Simulation summary

AM05 predicts that ordered NiGe0.25Si0.75 [R3, rhombohedral] has a density of states within about 0.4 eV of the Fermi level of 0.382 states/eV per atom.